Within r2SCAN, intermetallic La6MgNi2 in Immm is found to have a free-carrier plasma frequency of 1.95 eV, an rms electron group velocity at EF of 2.28 ×10⁵ m/s, a product of resistivity and mean free path of 32.0 ×10⁻¹⁶ Ω m², a smallest intraband plasma frequency of 1.85 eV, a largest principal value of ωp of 2.13 eV and a resistivity–mean free path product along the best axis of 26.8 ×10⁻¹⁶ Ω m².